Crystal  Symmetry  Case  Functional  Density of states within about 0.2 eV of the Fermi level [states/eV per atom]
Ti$_2$GaC  R$\bar{3}$m  (11$\bar{2}$0) facet, d$_{slab}$ = 9.1 Å  r2SCAN+SOC  0.650